First-principles data

When the reaction Rh(EtCp)(cod)* → Rh(cyclo[C(CHCH3)CHCHCHCH])(cod)* + H* on Rh(111) (cod: 1,5-cyclooctadiene) is calculated with rev-vdW-DF2 (remark: this method missed its lab check), the activation barrier relative to the adsorbed reactant is 0.33 eV and the transition-state level on the energy profile, with the gas-phase reactant as zero is -1.23 eV.

We ran PBE0-D3(BJ)/SMD//B3LYP-D4 on the aqueous cleavage of the B-O bond of B(OH)2-OSi(OH)3 (a cluster model of borosilicate glass) by acid hydrolysis with H3O⁺ (1 further explicit water, etchant at 1 mol/L, associative path) (remark: this method missed its lab check; in ωB97M-V/SMD it lies below a neighboring minimum, so is no barrier from that side; with so few waters the separated reactants lie too high, so the etchant seems too reactive) and found that its Gibbs free energy of the second transition state (H transfer) relative to the separated reactants at 25 °C is 68.4 kJ/mol.

We ran scalar-relativistic r²SCAN on an isolated system of one neutral silicon atom and one neutral gallium atom (lowest-energy state found, zero impact parameter, as a function of c.m. collision energy) (remark: not checked against measurements) and found that its distance of closest approach r0 at E = 1 eV is 1.742 Å, its distance of closest approach r0 at E = 3 eV is 1.634 Å, its distance of closest approach r0 at E = 10 eV is 1.431 Å, its distance of closest approach r0 at E = 30 eV is 1.182 Å, its distance of closest approach r0 at E = 100 eV is 0.902 Å and its distance of closest approach r0 at E = 300 eV is 0.690 Å.

We ran HSE06 ΔSCF on r²SCAN geometries on an O atom (neighbours Zn at 1.86 Å (which has 3 O), In at 2.04 Å (5 O), In at 2.10 Å (5 O); 3.3 Å from the defect) at an O vacancy (charge +2; the missing O was bonded to 2 In and 1 Ga; nearest metals In at 2.3 Å, Ga at 2.9 Å, In at 3.0 Å, Ga at 3.7 Å and Ga at 3.8 Å) in amorphous InGaZnO4 (remark: not checked against measurements; a learned potential made the glass; without the cell's charged background, about 0.2 eV higher per unit of positive charge) and found that its oxygen 1s core-level binding energy minus its mean value in the film without defects is -0.13 eV.

When gaseous Sn(NEtMe)3⁻ (singlet, anion of: tris(ethylmethylamido)tin) is calculated with ωB97X-D3(BJ), the q_Hirshfeld(Sn) is 0.20 e and the Hirshfeld charge on each ethylmethylamido ligand is -0.39 e.

We ran ωB97X-D3(BJ) on gaseous TiCl3(OEt) (name: trichloro(ethoxo)titanium) and found that its zero point energy (ZPE) is 2.053 eV.

We ran DFT (r2SCAN) on AlN:B (16.7 cat%), layered hexagonal structure with the layers fixed flat (-2% biaxial strain relative to the wurtzite phase's (0001) plane, one Al40B8N48 SQS cell) (remark: not checked against measurements) and found that its total energy difference with respect to the wurtzite-phase film is 427.6 meV per formula unit.

We ran LAK on LiBi in P4/mmm (remark: not checked against measurements) and found that its ρ₀λ product along a (constant mean free path approximation) is 8.41 ×10⁻¹⁶ Ω m², its product of bulk resistivity and electron mean free path for current along c, with constant mean free path is 16.4 ×10⁻¹⁶ Ω m² and its ρλ averaged over directions at constant λ is 10.0 ×10⁻¹⁶ Ω m².

When CN(ads) on Mo(111) (lateral cell area: 1.2 nm²) is calculated with rev-vdW-DF2 (remark: the surface itself rearranges; a forced packing, past saturation), the φ (coverage 15.8 nm⁻²) is 8.14 eV, the layer-averaged Bader charge of the adsorbates at a surface density of 15.8 nm⁻² is -0.94 e, the φ (coverage 17.5 nm⁻²) is 8.76 eV and the layer-averaged Bader charge of the adsorbates at a surface density of 17.5 nm⁻² is -0.86 e.

When the etch step CHF3(g) → CHF2 (on 1 O) + F (on 2 In) (CHF3 breaking its C-F bond) on clean bixbyite-type In2O3(111) (1.78 nm² slab model) is calculated with r²SCAN+rVV10, the fluorine–carbon separation in the transition state for the bond that breaks is 2.23 Å and the lower bound on the imaginary frequency of the transition state is 487 cm^-1.

When an O atom (bonded to 3 Cu of the surface) of the adsorbed product of the step RuO4 → RuO3* + O* on adsorbate-free Cu (111) facet (θ = 1.14 nm⁻²) is calculated with r²SCAN ΔSCF on r²SCAN+rVV10 geometries (remark: not checked against measurements; the product may have lower forms), the ΔEB(O 1s) relative to Ru-bonded O in RuO4 gas with the surface's pre-adsorption work function added is -5.78 eV, the initial-state contribution to the oxygen 1s chemical shift from oxygen bonded to ruthenium in RuO4 vapour, corrected by adding the adsorbate-free substrate's work function is -2.38 eV and the final-state contribution to the O 1s core-level shift relative to O bonded to Ru in gas-phase RuO4, with the work function of the adsorbate-free surface added is -3.40 eV.

We ran ωB97M-V//ωB97X-D3(BJ) on gaseous ZnCl2(PH3) (name: dichloro(phosphine)zinc) (remark: DFT may falsely share the charge between the ion's pieces) and found that its cation ΔE_relax (neutral geometry → loosely bound fragments) is -0.88 eV.